DFT results

Crystal; Space group; Case; Theory; Lowest optical phonon at the zone centre (negative if imaginary) [cm⁻¹]
FePt₂Ni; P4/mmm; +1% biaxial strain in the (001) plane; PET-OMat-S (machine-learned potential); 98.55